DFT results

When La2NiAu3Al4 [P-4m2, No. 115] is calculated with r2SCAN meta-GGA, the electrons per atom (filled shells, La 5d) is 2.2, the band centre from the Fermi level (filled shells, La 5d) is -2.34 eV, the electrons per atom (filled shells, La 4f) is 0.2, the band centre from the Fermi level (filled shells, La 4f) is -1.89 eV, the electrons per atom (filled shells, Ni 3d) is 8.9 and the band centre from the Fermi level (filled shells, Ni 3d) is -1.63 eV.
We ran r2SCAN+U on Tl3Zn2MnF9 [P-3m1, No. 164] and found that its calculated band gap is 3.60 eV.
When C22H30N12NiO8 [P-1, No. 2] is calculated with r2SCAN+rVV10, the electrons per atom (filled shells, N 2p) is 3.1, the band centre from the valence band top (filled shells, N 2p) is -4.99 eV, the electrons per atom (filled shells, H 1s) is 0.6 and the band centre from the valence band top (filled shells, H 1s) is -6.65 eV.
When Pt2SnSb3 [Pm] is calculated with r2SCAN meta-GGA, the reflectance (450 nm) is 57 %, the reflectance (550 nm) is 53 %, the reflectance (633 nm) is 51 % and the reflectance (650 nm) is 51 %.
We ran r2SCAN+U+rVV10 on CsCo2PdCl8 [R-3] and found that its energy above hull is 88 meV/atom and its density is 3.53 g/cm³.
When Sr3Pm2PuN6 [C2/m, No. 12] is calculated with r2SCAN meta-GGA, the electron density of states mass is 5.8 m_e, the effective density of conduction states at 300 K is 3.5e+20 per cm³, the distance to the next conduction band of its spin is 0.01 eV, the distance to the conduction bottom of the other spin is 0.33 eV, the hole mass is 0.92 m_e and the hole density of states mass is 0.92 m_e.
When La3S5 [P6_3/mcm, No. 193] is calculated with r2SCAN meta-GGA, the field gradient Vzz (La) is -4.05 ×10²¹ V/m², the field gradient's asymmetry (La) is 0.57, the quadrupole coupling size (La) is 20.2 MHz and the highest NQR line (La) is 4.17 MHz.
When YScRhIr [F-43m, No. 216] is calculated with r2SCAN meta-GGA, the absorption of a small sphere in water (400 to 700 nm) is 24 μm²/μm³ and the absorption of a small sphere in water (700 to 1350 nm) is 4.6 μm²/μm³.
We ran r2SCAN meta-GGA on Sc2ReSi2 [P4/mbm, No. 127] and found that its electrons per atom (filled shells, Sc 3d) is 1.9, its band centre from the Fermi level (filled shells, Sc 3d) is -2.14 eV, its electrons per atom (filled shells, Re 5d) is 6.2, its band centre from the Fermi level (filled shells, Re 5d) is -1.99 eV, its electrons per atom (filled shells, Si 3p) is 3.1 and its band centre from the Fermi level (filled shells, Si 3p) is -3.21 eV.
We ran r2SCAN meta-GGA on Y2Zn2Sn [P4/mbm, No. 127] and found that its plasma frequency is 2.78 eV, its rms Fermi velocity is 4.57 ×10⁵ m/s, its resistivity times mean free path is 32.4 ×10⁻¹⁶ Ω m², its lowest plasma frequency is 2.72 eV, its highest plasma frequency is 2.90 eV and its resistivity times mean free path along best axis is 28.8 ×10⁻¹⁶ Ω m².
When NiCoPuO6 [P-31c, No. 163] is calculated with r2SCAN+U, the mean Bader basin volume (Ni) is 8.9 Å³, the mean Bader basin volume (Co) is 7.1 Å³, the mean Bader basin volume (Pu) is 12.9 Å³ and the mean Bader basin volume (O) is 11.3 Å³.
When ZrRhAu [P63/mmc] is calculated with r2SCAN meta-GGA, the interband ε2 (0.5 eV) is 111, the interband ε2 (0.75 eV) is 40, the interband ε2 (1 eV) is 20, the interband ε2 (1.25 eV) is 15, the interband ε2 (1.5 eV) is 15 and the interband ε2 (2 eV) is 22.
We ran r2SCAN meta-GGA on Sr2AuZn4Sn3 [P-4m2, No. 115] and found that its absorption of a small sphere in water (400 to 700 nm) is 13 μm²/μm³ and its absorption of a small sphere in water (700 to 1350 nm) is 7.4 μm²/μm³.
When LaRuIrP2 [I-4m2, No. 119] is calculated with r2SCAN meta-GGA, the absorption of a small sphere in water (400 to 700 nm) is 15 μm²/μm³ and the absorption of a small sphere in water (700 to 1350 nm) is 7.4 μm²/μm³.
We ran r2SCAN meta-GGA on KRaEuWO6 [F-43m, No. 216] and found that its energy above hull is 1 meV/atom, its cohesive energy is 5.71 eV/atom, its density is 7.62 g/cm³ and its formation energy with spin-orbit coupling is -2.759 eV/atom.
When Mo2Fe6P3 [Pmmn, No. 59] is calculated with r2SCAN meta-GGA, the mean Bader basin volume (Mo) is 14.0 Å³, the mean Bader basin volume (Fe) is 10.5 Å³ and the mean Bader basin volume (P) is 13.9 Å³.
We ran r2SCAN meta-GGA on Ca2LaZn2In2 [R-3m, No. 166] and found that its field gradient Vzz (In) is 3.64 ×10²¹ V/m², its field gradient's asymmetry (In) is 0.00, its quadrupole coupling size (In) is 67.9 MHz and its highest NQR line (In) is 11.3 MHz.
We ran r2SCAN meta-GGA on Hf2TiNiPd3As4 [Pm] and found that its electrons per atom (filled shells, Hf 5d) is 3.1, its band centre from the Fermi level (filled shells, Hf 5d) is -3.30 eV, its electrons per atom (filled shells, Ti 3d) is 2.9, its band centre from the Fermi level (filled shells, Ti 3d) is -2.32 eV, its electrons per atom (filled shells, Ni 3d) is 8.9 and its band centre from the Fermi level (filled shells, Ni 3d) is -2.15 eV.
When NbMo7 [P4/mmm] is calculated with r2SCAN meta-GGA, the nearest neighbours (Mo–Mo) is 2.73 Å and the nearest neighbours (Nb–Mo) is 2.75 Å.
When Ag6MgBr8 [Fm-3m, No. 225] is calculated with r2SCAN+rVV10, the formation energy is -0.68 eV per atom.
When V3W6Cr2 [C2/m, No. 12] is calculated with r2SCAN meta-GGA, the calculated band gap with spin-orbit coupling is 0.00 eV.
When C24H44N2O4 [P-1] is calculated with r2SCAN+rVV10, the volume is 8.0 Å³ per atom.
When Sc4GaAlN2 [P-6m2, No. 187] is calculated with r2SCAN meta-GGA, the mean Bader charge (Sc) is 1.61 e, the mean Bader charge (Ga) is -1.27 e, the mean Bader charge (Al) is -1.20 e and the mean Bader charge (N) is -1.98 e.
When La5FeRe3O16 [P-1, No. 2] is calculated with r2SCAN+U, the site moments (Fe) is 3.43 μB.